Calculated properties

- Mg₆Se₅S [C2/m]: r2SCAN V/N 20.0 Å³ per atom
- LaRh₂Sb₂ [P4/nmm]: r2SCAN V/N 21.8 Å³ per atom
- LiSrBi [Pnma]: r2SCAN V/N 29.0 Å³ per atom
- NiC8O2N6H12S2 [P21/c]: r2SCAN+rVV10 V/N 11.3 Å³ per atom